Simulation summary

With r2SCAN+SOC, we obtain for RuIr3 (P-6m2) a density of states within about 0.4 eV of the Fermi level of 1.004 states/eV per atom.

Calculations on a Ca-on-Sr substitution in Sr2Zn7Al (C222) (1 in every 6 substituted) with HSE06 yield a density of states within about 0.4 eV of the Fermi level of 0.406 states/eV per atom.

With PBEsol, we obtain for a neutral Mg vacancy (2-fold site) in Mg7Au2In (I4/mmm) (50-atom cell) (remark: doubtful: a label or description may not fit the structure that was computed) a density of states within about 0.4 eV of the Fermi level of 0.380 states/eV per atom.

Calculations on a Ge-on-Si substitution in CaRh2Si2 (I4/mmm) (1 in every 10 substituted) with optB88-vdW yield a density of states within about 0.4 eV of the Fermi level of 0.351 states/eV per atom.